tetragonal Mg$_4$CuIn$_3$ in No. 123 by r2SCAN → stiffness coefficient c$_{11}$ 75.9 GPa, stiffness coefficient c$_{12}$ 36.8 GPa, stiffness coefficient c$_{13}$ 46.2 GPa, stiffness coefficient c$_{33}$ 59.4 GPa, stiffness coefficient c$_{44}$ 18.2 GPa, stiffness coefficient c$_{66}$ 32.1 GPa
cubic double perovskite Sr$_2$NiIrO$_6$ by r2SCAN+U → magnetic moment 0.00 μB per atom
rhombohedral KZnBe$_2$F$_8$ in No. 148 by r2SCAN → μ_0M_s 0.081 T, DOS spin polarization at E$_F$ -100 %
tetragonal Zr$_2$PdGa$_2$ in No. 127 by r2SCAN → density of states at the Fermi level 0.42 per eV per atom